Calculated properties

crystal	symmetry	case	theory	remark	configurational energy (Pmn21 ordering taken as zero) [meV per atom]
ordered Ge0.5Si0.5O2	C2/m, #12	-	PBEsol	-	-0.693
SnGeS2	Cc	-	HSE06	doubtful: it includes the strain energy of another functional's geometry	-8.000
ordered Mg0.25Zn0.75O	Pmc21, #26	Pmc21 order with 33% unlike pairs	PBE	-	-1.054
copper thiophosphate	Pc, #7	-	r2SCAN	doubtful: it includes the strain energy of another functional's geometry	149.3